First-principles data

Formula	Symmetry	Functional	Electron mass (along b) [m_e]	Electron mass (normal to the ab plane) [m_e]	Electron mass (along a) [m_e]
Ni(C2H8N2)(C2O4)	C2/m	r2SCAN+rVV10	1.6	1.7	2.9